r²SCAN predicts that a Fe7Co4Ga(101) slab (space group P-1, triclinic) has a surface energy of 2.42 J/m2.
r²SCAN predicts that the (100) surface of Pd3Ge (space group I4/mcm) has a surface energy of 1.48 J/m2.
r²SCAN gives the (211) surface of Fe9Co7 (space group Pm-3m) a surface energy of 2.94 J/m2.
r²SCAN predicts that a BaGe7P12(01-12) slab (space group R-3, rhombohedral) (remark: may be polar) has a surface energy of 0.74 J/m2.
r²SCAN predicts that a TaOs3(110) slab (space group Pm-3m, cubic) has a surface energy of 3.12 J/m2.
r²SCAN gives a Sc2Au2Sn(221) slab (space group P4/mbm, tetragonal) a surface energy of 1.23 J/m2.
r²SCAN gives the (100) surface of NaH (space group Fm-3m) a surface energy of 0.25 J/m2.
r2SCAN+U predicts that a columbite-type NiV2O6(111) slab has a surface energy of 0.81 J/m2.
r2SCAN+U+rVV10 gives the (001) surface of Ba2Ag2O5 (space group Pna21) a surface energy of 0.66 J/m2.
r²SCAN predicts that a ZrSnO4(110) slab (space group P2/c, monoclinic) has a surface energy of 1.42 J/m2.
r²SCAN gives a BaPd3P2(10-1) slab (space group C2/m, monoclinic) a surface energy of 0.80 J/m2.
r²SCAN gives the (10-2) surface of CsLi2(OH)3 (space group P21/m) a surface energy of 0.25 J/m2.